Task: estimate the optB88-vdW result for monoclinic SbCl5 [P2_1/c] (remark: doubtful: it includes the strain energy of another functional's geometry).
Answer: formation energy per atom -0.8 eV/atom

Task: estimate the r2SCAN+D4 result for orthorhombic Sb4N6O [Pnnm].
Answer: formation energy per atom 0.6 eV/atom

Task: estimate the r2SCAN result for rhombohedral Ti4VC2N3 [R3m] (remark: doubtful: it includes the strain energy of another functional's geometry).
Answer: formation energy per atom -1.5 eV/atom

Task: estimate the PBEsol result for tetragonal ScNbO4 [P-4m2].
Answer: formation energy per atom -3.1 eV/atom

Task: estimate the HSE06 result for Ga2SbAs [P-6m2] (remark: doubtful: it includes the strain energy of another functional's geometry).
Answer: formation energy per atom 0.0 eV/atom

Task: estimate the PET-OMat-S (machine-learned potential) result for orthorhombic AlNb2Mo [Immm].
Answer: formation energy per atom -0.1 eV/atom

Task: estimate the r2SCAN result for trigonal LiYbAu2P2 [P-3m1].
Answer: formation energy per atom -0.8 eV/atom

Q: What does MS0 give for hexagonal Na2TaVS4 [P-6]?
A: The formation energy per atom is -1.2 eV/atom.

Task: estimate the PET-OMat-S (machine-learned potential) result for tetragonal TaWNb2Si4As4 [I4mm].
Answer: formation energy per atom -0.4 eV/atom

Q: What does BEEF-vdW give for tetragonal CaWO4?
A: The formation energy per atom is -2.7 eV/atom.
Experimentally, it has a formation enthalpy of -1645.2 kJ/mol, or -2.8419 eV/atom (scheelite, 298.15 K).

Q: What does r2SCAN give for Ru6Al2GaB6 [C2/m] (remark: doubtful: it includes the strain energy of another functional's geometry)?
A: The formation energy per atom is -0.3 eV/atom.

Task: estimate the N12 result for triclinic ZnCd4S4Se [P1] (remark: doubtful: it includes the strain energy of another functional's geometry).
Answer: formation energy per atom -0.6 eV/atom

Q: What does LDA give for rhombohedral Mn2Ni3AlS8 [R-3m] (remark: doubtful: it includes the strain energy of another functional's geometry)?
A: The formation energy per atom is -0.6 eV/atom.

Task: estimate the PBEsol result for tetragonal Ba2Fe2OSe2Br2 [I4/mmm].
Answer: formation energy per atom -1.2 eV/atom

Q: What does r2SCAN+rVV10 give for MoSn3S7Te [P3m1]?
A: The formation energy per atom is -0.5 eV/atom.

Task: estimate the HSE06 result for tetragonal Hg2Cd2S3Te [P4mm] (remark: doubtful: it includes the strain energy of another functional's geometry).
Answer: formation energy per atom -0.3 eV/atom

Q: What does LDA give for hexagonal WTiS4 [P-6m2]?
A: The formation energy per atom is -1.2 eV/atom.

Task: estimate the r2SCAN+D3(BJ) result for KHI2 [R-3m].
Answer: formation energy per atom -1.0 eV/atom

Task: estimate the r2SCAN result for rhombohedral RuNiF6 [R-3].
Answer: formation energy per atom -2.1 eV/atom

Q: What does TM give for C4H5N3Se5 [P-1] (remark: doubtful: it includes the strain energy of another functional's geometry)?
A: The formation energy per atom is 0.2 eV/atom.

Task: estimate the PBEsol result for orthorhombic NbSnSi6C4Ge4 [Amm2].
Answer: formation energy per atom 0.3 eV/atom

Q: What does MS1 give for tetragonal CaPt2GeSi [P4/nmm]?
A: The formation energy per atom is -0.9 eV/atom.

Q: What does PBEsol give for orthorhombic Zr2Ag2Ga3Sn [Fmmm]?
A: The formation energy per atom is -0.4 eV/atom.

Task: estimate the LAK result for cubic Au3Cu [Pm-3m] (remark: doubtful: it includes the strain energy of another functional's geometry).
Answer: formation energy per atom 0.0 eV/atom
Measurements on Au3Cu (phase not stated) find a formation enthalpy of -16.1 kJ/mol (298 K).

Q: What does r2SCAN give for triclinic C2H9N5O7 [P-1] (remark: doubtful: it includes the strain energy of another functional's geometry)?
A: The formation energy per atom is -0.3 eV/atom.

Task: estimate the BEEF-vdW result for orthorhombic Ti5TaRu6 [Cmmm] (remark: doubtful: it includes the strain energy of another functional's geometry).
Answer: formation energy per atom -0.7 eV/atom

Task: estimate the vdW-DF-cx result for Ta3WSeTe7 [R3m] (remark: doubtful: it includes the strain energy of another functional's geometry).
Answer: formation energy per atom -0.2 eV/atom

Q: What does PBEsol give for β-NiMn?
A: The formation energy per atom is 0.0 eV/atom.

Q: What does LDA give for hexagonal Sc3Ir2Mg3 [P-62m]?
A: The formation energy per atom is -0.5 eV/atom.

Task: estimate the optB86b-vdW result for Hf3Si2 [P4/mbm].
Answer: formation energy per atom -0.8 eV/atom

Task: estimate the MACE-MPA-0 (machine-learned potential) result for tetragonal Sr4ZnCdSn4O2S12 [P-4].
Answer: formation energy per atom -1.2 eV/atom

Q: What does rVV10 give for triclinic C22H12Te4 [P-1]?
A: The formation energy per atom is 0.1 eV/atom.